isolated Mn⁰–Fe⁰ atom pair, lowest electronic state found, positive if the Fe end is positive by scalar-relativistic r2SCAN -> electric dipole moment μ(r = 1.1 Å) -0.23 D, electric dipole moment μ(r = 1.2 Å) -0.24 D, electric dipole moment μ(r = 1.3 Å) -0.26 D, electric dipole moment μ(r = 1.4 Å) -0.22 D, electric dipole moment μ(r = 1.5 Å) -0.26 D, electric dipole moment μ(r = 1.6 Å) 0.27 D
gaseous BCl2(NHMe) by PBE0-D3(BJ) -> μ 3.02 D, HOMO level -7.96 eV, computed ε_LUMO − ε_HOMO 7.62 eV, ZPE 164.2 kJ mol⁻¹, standard molar entropy at 298 K 334 J/(mol K), harmonic vibrational frequency of the most intense IR band 938 cm^-1
gaseous Zr(C5H5)2(CH3Se)2 (CH3Se has SMILES C[Se-]), from the crystal with space group P41212, 4 formula units per primitive cell, hypothetical packing copied from the Hf analogue by rev-vdW-DF2 -> μ 2.56 D, mean bond length ⟨d(Zr–Se)⟩ 2.633 Å, mean bond length ⟨d(Zr–C)⟩ 2.524 Å
gaseous TaCl4(NH2), name: amidotetrachlorotantalum by ωB97M-V without VV10//ωB97X-D3(BJ) -> dipole moment μ 2.26 D
gaseous CoCl2(NMe3) by PBE0-D3(BJ) -> μ 6.36 D, HOMO level -7.48 eV, computed ε_LUMO − ε_HOMO 5.06 eV, ZPE 330.1 kJ mol⁻¹, standard molar entropy at 298 K 437 J/(mol K), harmonic vibrational frequency of the most intense IR band 3028 cm^-1
isolated Ca⁰–I⁰ atom pair, lowest electronic state found, positive if the I end is positive by scalar-relativistic r2SCAN -> electric dipole moment μ(r = 1.2 Å) -0.84 D, electric dipole moment μ(r = 1.3 Å) -0.04 D, electric dipole moment μ(r = 1.4 Å) -0.45 D, electric dipole moment μ(r = 1.5 Å) -1.37 D, electric dipole moment μ(r = 1.6 Å) -2.55 D, electric dipole moment μ(r = 1.8 Å) -3.21 D
isolated Zn⁰–Sr⁰ atom pair, lowest electronic state found, positive if the Sr end is positive by scalar-relativistic r2SCAN -> electric dipole moment μ(r = 0.6 Å) 3.85 D, electric dipole moment μ(r = 0.7 Å) 4.46 D, electric dipole moment μ(r = 0.8 Å) 5.18 D, electric dipole moment μ(r = 0.9 Å) 5.83 D, electric dipole moment μ(r = 1 Å) 6.33 D, electric dipole moment μ(r = 1.1 Å) 6.70 D
isolated F⁰–Xe⁰ atom pair, lowest electronic state found, positive if the Xe end is positive by scalar-relativistic r2SCAN -> electric dipole moment μ(r = 0.5 Å) 0.95 D, electric dipole moment μ(r = 0.6 Å) 1.87 D, electric dipole moment μ(r = 0.7 Å) 1.75 D, electric dipole moment μ(r = 0.8 Å) 1.47 D, electric dipole moment μ(r = 0.9 Å) 0.70 D, electric dipole moment μ(r = 1 Å) -0.19 D
gaseous Rh(CH3)(PF3)2 by ωB97X-D3(BJ) -> μ 2.17 D
gaseous SiH2(iPr), name: dihydrido(isopropyl)silicon by ωB97M-V without VV10//ωB97X-D3(BJ) -> dipole moment μ 0.97 D
an isolated pair of neutral B and Fe atoms, lowest electronic state found, positive if the Fe end is positive by scalar-relativistic r2SCAN -> electric dipole moment μ(r = 1.4 Å) 1.62 D, electric dipole moment μ(r = 1.5 Å) 1.93 D
an isolated pair of neutral Sn and Hg atoms, lowest electronic state found, positive if the Hg end is positive by scalar-relativistic r2SCAN -> electric dipole moment μ(r = 0.4 Å) -1.05 D, electric dipole moment μ(r = 0.45 Å) 2.86 D, electric dipole moment μ(r = 0.5 Å) 2.53 D, electric dipole moment μ(r = 0.6 Å) -0.30 D, electric dipole moment μ(r = 0.7 Å) -1.33 D, electric dipole moment μ(r = 0.8 Å) -1.75 D
isolated Cs⁰–Ir⁰ atom pair, lowest electronic state found, positive if the Ir end is positive by scalar-relativistic r2SCAN -> electric dipole moment μ(r = 0.9 Å) 3.19 D, electric dipole moment μ(r = 1 Å) -1.18 D, electric dipole moment μ(r = 1.1 Å) -1.21 D, electric dipole moment μ(r = 1.2 Å) -0.50 D, electric dipole moment μ(r = 1.3 Å) -0.02 D, electric dipole moment μ(r = 1.4 Å) 0.16 D
gaseous BH(NMe2)2 by PBE0-D3(BJ) -> μ 1.07 D, HOMO level -5.86 eV, computed ε_LUMO − ε_HOMO 5.67 eV, ZPE 472.2 kJ mol⁻¹, standard molar entropy at 298 K 385 J/(mol K), harmonic vibrational frequency of the most intense IR band 1584 cm^-1
gaseous Ga(NHMe)3, name: tris(methylamido)gallium by ωB97M-V without VV10//ωB97X-D3(BJ) -> dipole moment μ 0.53 D
gaseous Zr(C16H34N2O2)2 (C16H34N2O2 has SMILES CN(CCN(C)CC([O-])C(C)(C)C)CC([O-])C(C)(C)C), from the crystal with space group P-1, 2 formula units per primitive cell, an ordered model of a disordered crystal by rev-vdW-DF2 -> μ 1.67 D, mean bond length ⟨d(Zr–O)⟩ 2.075 Å, mean bond length ⟨d(Zr–N)⟩ 2.647 Å
isolated H⁰–Rb⁰ atom pair, lowest electronic state found, positive if the Rb end is positive by scalar-relativistic r2SCAN -> electric dipole moment μ(r = 2 Å) 6.53 D
gaseous Ag(hfac)(vtms), hfac: hexafluoroacetylacetonato, vtms: vinyltrimethylsilane by PBE0-D3(BJ) -> μ 5.88 D, HOMO level -7.25 eV, computed ε_LUMO − ε_HOMO 5.17 eV, ZPE 582.1 kJ mol⁻¹, standard molar entropy at 298 K 701 J/(mol K), harmonic vibrational frequency of the most intense IR band 1187 cm^-1
gaseous CMe, name: methylcarbon by ωB97M-V without VV10//ωB97X-D3(BJ) -> dipole moment μ 2.65 D
gaseous Pd(Me-amd)2, Me-amd: N,N'-dimethylacetamidinato by PBE0-D3(BJ) -> μ 0.01 D, HOMO level -5.18 eV, computed ε_LUMO − ε_HOMO 4.91 eV, ZPE 689.2 kJ mol⁻¹, standard molar entropy at 298 K 562 J/(mol K), harmonic vibrational frequency of the most intense IR band 1608 cm^-1
gaseous SiMe2F(NHSiMe3), name: fluorodimethyl(trimethylsilylamino)silane by ωB97M-V without VV10//ωB97X-D3(BJ) -> dipole moment μ 1.75 D
gaseous MoO2(C2H5)I by ωB97X-D3(BJ) -> μ 2.95 D
gaseous Co(N(CH3)2)(CO)3 by ωB97X-D3(BJ) (remark: a ground state's spin is unsure) -> μ 0.38 D
gaseous Ta(NH2NH)Cl4 by ωB97X-D3(BJ) -> μ 6.92 D
an isolated pair of neutral B and S atoms, lowest electronic state found, positive if the S end is positive by scalar-relativistic r2SCAN -> electric dipole moment μ(r = 0.3 Å) -2.74 D, electric dipole moment μ(r = 0.35 Å) -2.42 D, electric dipole moment μ(r = 0.4 Å) -2.17 D, electric dipole moment μ(r = 0.45 Å) -1.93 D, electric dipole moment μ(r = 0.5 Å) -1.71 D, electric dipole moment μ(r = 0.6 Å) -1.36 D
gaseous FeCp(CO)2, name: dicarbonyl(cyclopentadienyl)iron by ωB97M-V without VV10//ωB97X-D3(BJ) -> dipole moment μ 2.06 D
isolated Sn⁰–Sb⁰ atom pair, lowest electronic state found, positive if the Sb end is positive by scalar-relativistic r2SCAN -> electric dipole moment μ(r = 2.4 Å) -1.23 D
gaseous As(OH)2, name: dihydroxoarsenic by ωB97M-V without VV10//ωB97X-D3(BJ) -> dipole moment μ 2.00 D
gaseous GaMe3(NCMe), NCMe: acetonitrile by PBE0-D3(BJ) -> μ 6.96 D, HOMO level -6.53 eV, computed ε_LUMO − ε_HOMO 5.82 eV, ZPE 403.2 kJ mol⁻¹, standard molar entropy at 298 K 466 J/(mol K), harmonic vibrational frequency of the most intense IR band 744 cm^-1
isolated Rb⁰–Ta⁰ atom pair, lowest electronic state found, positive if the Ta end is positive by scalar-relativistic r2SCAN -> electric dipole moment μ(r = 2.4 Å) -6.49 D, electric dipole moment μ(r = 2.6 Å) -6.74 D, electric dipole moment μ(r = 2.8 Å) -7.12 D
gaseous BiPh3, name: triphenylbismuth by ωB97M-V without VV10//ωB97X-D3(BJ) -> dipole moment μ 0.19 D
gaseous Ru(hfac)2(CO)2, hfac: hexafluoroacetylacetonato by PBE0-D3(BJ) -> μ 0.66 D, HOMO level -7.79 eV, computed ε_LUMO − ε_HOMO 4.72 eV, ZPE 405.6 kJ mol⁻¹, standard molar entropy at 298 K 782 J/(mol K), harmonic vibrational frequency of the most intense IR band 1245 cm^-1